Task: estimate the DFT-HSE06 result for an O vacancy near the interface of amorphous SiO2 on β-Ga2O3(010) (1.5 Å into the amorphous SiO2 from interface 1, at a site bonded to 2 Si) (remark: one site in one model; shallow levels aren't counted; includes a wider rearrangement of the stack).
Answer: thermodynamically stable charge state with Fermi level at the valence band edge of β-Ga$_{2}$O$_{3}$ 2 e and favoured charge state q at E$_{F}$ = E$_{CBM}$ of β-Ga$_{2}$O$_{3}$ 0.00 e